clean (111) facet of bixbyite-structured In2O3, surface In atom (bonded to 5 O, and to O of the adsorbate; 0.9 Å below the adsorbate-free surface's top heavy atom) beside intact adsorbed iPrOH, at a coverage of 0.56/nm²; r2SCAN ΔSCF on r2SCAN+rVV10 geometries; ΔE_B(In 3d5/2) relative to the substrate line: -0.06 eV; initial-state component of the In 3d5/2 binding energy shift with respect to the substrate line: -0.18 eV; In 3d5/2 final-state shift vs. the substrate line: 0.12 eV